A freestanding 1.58-nm-diameter nanowire oriented along the [111] direction of Al in Fm-3m, cubic (85 atoms per repeat) was studied in r2SCAN, where its mean change in bond length on relaxing from the ideal cut equals -0.7 % and its largest distance between nuclei across the wire equals 14.7 Å.
Within r2SCAN, a freestanding 0.55-nm-diameter nanowire oriented along the [110] direction of CoSi in P213, cubic (14 atoms per repeat, as Co7Si7) (remark: partly reconstructed from the ideal cut; magnetic here, unlike the bulk, perhaps spuriously) is found to have a mean change in bond length on relaxing from the ideal cut of -0.4 % and a largest distance between nuclei across the wire of 4.9 Å.
A freestanding 2.16-nm-diameter nanowire oriented along the [100] direction of Al3Sc in Pm-3m, cubic (88 atoms per repeat, as Al66Sc22) was studied in r2SCAN, where its mean change in bond length on relaxing from the ideal cut equals -0.3 % and its largest distance between nuclei across the wire equals 20.8 Å.